Task: estimate the PBEsol result for SnLi₈Si in P4/m.
Answer: net spin moment 0.0 μB/atom

Task: estimate the r²SCAN result for Rh₂TeS₂ in Pbcn.
Answer: enthalpy of formation -0.5 eV atom⁻¹